Simulation summary

Formula	Symmetry	observed	Method	Result
rhombohedral Rb2Sr(SeO3)2	R-3m	-	r2SCAN meta-GGA	shortest Se–O bond length 1.70 Å; shortest Sr–O bond length 2.51 Å; shortest Rb–O bond length 3.01 Å
monoclinic Ag2CO3	C2/c	-	r2SCAN + SOC	spin splitting of the valence band 0.00 meV; k-linear spin-splitting coefficient of the valence band 0.00 eV Å; spin splitting of the conduction band 0.00 meV; spin-splitting strength α in the conduction band 0.00 eV Å
monoclinic PdSO4	Cc	-	r2SCAN+rVV10	m*e (∥ layers) 0.89 m0; electron effective mass for density of states calculations 4.0 m0; effective density of states for electrons at T = 300 K 2e+20 per cm³; energy distance from the lowest conduction band to the next 0.00 eV; hole effective mass 12 m0; in-plane hole effective mass 8.7 m0
NbO2	I41/a	NbO2 (tetragonal, I41/a): cohesive energy 6.9272 eV per atom (0 K), density 5.9 g/cm³ (theoretical density)	r2SCAN meta-GGA	E above hull 0.0 meV per atom; E_coh per atom 6.83 eV per atom; calculated density 5.90 g cm⁻³